Calculated properties

Q: What does DFT-LDA give for YRu6As4 [P-6m2]?
A: The density of states within about 0.4 eV of the Fermi level is 0.577 states/eV per atom.

Q: What does HSE give for RhPd6Pt2 [Immm]?
A: The density of states within about 0.4 eV of the Fermi level is 1.175 states/eV per atom and the energy of mixing from RhPt8 and RhPd8 in the I4/mmm structure is -8.352 meV/atom.

Q: What does GGA-PBEsol give for ScIr6Si4 [P-6m2]?
A: The density of states within about 0.4 eV of the Fermi level is 0.347 states/eV per atom.

Q: What does r²SCAN give for rock-salt GaTe [Fm-3m]?
A: The density of states within about 0.4 eV of the Fermi level is 0.398 states/eV per atom.

Q: What does r²SCAN give for a neutral vacant Fe site (8-fold site) in Fe8Ga [I4/mmm] (27-atom host supercell)?
A: The density of states within about 0.4 eV of the Fermi level is 0.658 states/eV per atom, the spin polarisation near the Fermi level is -47.80 %, the net spin moment of the cell is 61.14 μB and the largest spin moment on one atom is 2.951 μB.

Q: What does OFR2 give for Ta substituting for Hf in HfTiCu3 [P4/nmm] (1 in 8)?
A: The density of states within about 0.4 eV of the Fermi level is 0.480 states/eV per atom.

Q: What does r2SCAN+D3(BJ)-ATM give for a Sc dopant on a Ti site in Ti4Ir7Si6 [Im-3m] (sublattice concentration 1/8)?
A: The density of states within about 0.4 eV of the Fermi level is 0.420 states/eV per atom.

Q: What does r²SCAN give for neutral O at an interstitial site in V2IrC [P63/mmc] (32-atom host supercell)?
A: The density of states within about 0.4 eV of the Fermi level is 0.586 states/eV per atom.

Task: estimate the DFT-LDA result for Au3Sn2Bi2 [C2/m].
Answer: density of states within about 0.4 eV of the Fermi level 0.400 states/eV per atom

Task: estimate the GGA-PBEsol result for a neutral Ag vacancy (site 2 of 4) in Au4Ag7Sb [C2/m] (36-atom cell).
Answer: density of states within about 0.4 eV of the Fermi level 0.264 states/eV per atom

Q: What does HSE give for Ag2CuSbS4 [I-42m] (remark: doubtful: the average over energy may be far from the value at the Fermi level itself, and can even change the other way)?
A: The density of states within about 0.4 eV of the Fermi level is 0.017 states/eV per atom.

Task: estimate the r²SCAN result for a neutral vacant Fe site in BaFe2C2 [I4/mmm] (25-atom host supercell).
Answer: density of states within about 0.4 eV of the Fermi level 0.561 states/eV per atom

Q: What does GGA-PBEsol give for a neutral Mo-on-Ru antisite defect in Mo3Ru [Pm-3n] (32-atom host supercell)?
A: The density of states within about 0.4 eV of the Fermi level is 1.009 states/eV per atom.

Q: What does GGA-PBEsol give for Zn substituting for Mg in MgPd4In3 [I4/mmm] (1 in 4)?
A: The density of states within about 0.4 eV of the Fermi level is 0.350 states/eV per atom.

Q: What does r2SCAN+SOC give for a neutral Ti-on-Pd antisite in Ti5Pd [P4/mmm] (24-atom cell)?
A: The density of states within about 0.4 eV of the Fermi level is 1.409 states/eV per atom.

Q: What does HSE give for a neutral native La interstitial in LaZrGe [P4/nmm] (24-atom host supercell)?
A: The density of states within about 0.4 eV of the Fermi level is 0.696 states/eV per atom.

Q: What does rev-vdW-DF2 give for Al4Hf2ZrC6 [R3m]?
A: The density of states within about 0.4 eV of the Fermi level is 0.132 states/eV per atom.

Task: estimate the GGA-PBEsol result for neutral He at an interstitial site in IrPt3Sb8 [R-3] (24-atom host supercell).
Answer: density of states within about 0.4 eV of the Fermi level 0.367 states/eV per atom

Task: estimate the r²SCAN result for a S dopant on a P site in SrCuP [P63/mmc] (sublattice concentration 1/8).
Answer: density of states within about 0.4 eV of the Fermi level 0.286 states/eV per atom

Task: estimate the r²SCAN result for a neutral vacant vanadium site (14-fold site) in Ti4V9 [R-3m] (52-atom host supercell).
Answer: density of states within about 0.4 eV of the Fermi level 1.421 states/eV per atom

Q: What does DFT-LDA give for a neutral vacant Ta site (site 1 of 2) in HfTa4VC4 [P2/m] (30-atom host supercell)?
A: The density of states within about 0.4 eV of the Fermi level is 0.394 states/eV per atom.

Task: estimate the mBEEF result for pyrite-type RhO2.
Answer: density of states within about 0.4 eV of the Fermi level 0.660 states/eV per atom

Q: What does r²SCAN give for a neutral Ti-on-Au antisite in Ti4AuInN2 [P-6m2] (32-atom cell)?
A: The density of states within about 0.4 eV of the Fermi level is 0.593 states/eV per atom.

Q: What does GGA-PBEsol give for a H dopant on an O site in cubic NiO (sublattice concentration 1/16) (remark: not the ground state; doubtful: the moment doesn't fit the electron count, so bands are partly filled on this k-mesh)?
A: The density of states within about 0.4 eV of the Fermi level is 0.720 states/eV per atom, the spin polarisation near the Fermi level is 5.90 %, the net spin moment of the cell is 4.316 μB and the largest spin moment on one atom is 1.346 μB.